Formula	Space group	Case	Functional	Remark	Result
AgSSe2SrY	Cmcm, orthorhombic	(110) surface plane, slab thickness = 7.8 Å	hybrid DFT (HSE06)	-	calculated E_gap 2.78 eV
CuInRhZr	F-43m, cubic	(110) surface plane, slab thickness = 11.3 Å	hybrid DFT (HSE06)	doubtful: it includes the strain energy of another functional's geometry	γ_surf 1.54 J m⁻²
Ti2NbSn	Cmcm	(110) surface, 10.4 Å film	DFT-LDA	doubtful: it includes the strain energy of another functional's geometry	γ_surf 1.88 J m⁻²
HfMg3Zr12	P4/mmm, tetragonal	neutral antisite Mg on the Zr sublattice (site 5 of 5), 32-atom supercell	HISS	-	density of electronic states g(E) within roughly 0.4 eV on either side of the Fermi level 0.831 states/eV per atom
Ag2HgGeS3Te	Cm	P substituting for Te, 1 in 4	MACE-MPA-0 (machine-learned potential)	-	substitution energy 0.60 eV
TiNbS4	P2/m	-	HSE06+D3(BJ)	-	calculated E_gap 0.00 eV
SSb4SeTe4	Cm, monoclinic	freestanding sheet, 1 ML	HSE06@PBE	doubtful	electron affinity χ 3.87 eV
BeMn5Te6	Cm, monoclinic	-	DFT-LDA	not the ground state	highest spin moment of any atom 4.250 μB